According to PET-MAD-S 1.6 (machine-learned potential), tetragonal BaIn6Zn (P4/mmm) has a shear modulus (VRH average) of 20.76 GPa, a Young's modulus (Voigt–Reuss–Hill average) of 53.68 GPa, a C11 of 60.18 GPa, a C12 of 33.39 GPa, a C13 of 28.19 GPa and a C33 of 92.77 GPa.

At the PET-OMat-S (machine-learned potential) level, tetragonal GeTa8 (I4/mmm) (remark: doubtful: the cell is unstable against strain in DFT) shows a shear modulus (VRH average) of 48.04 GPa, a Young's modulus (Voigt–Reuss–Hill average) of 132.3 GPa, a C11 of 220.7 GPa, a C12 of 181.0 GPa, a C13 of 143.9 GPa and a C33 of 239.6 GPa.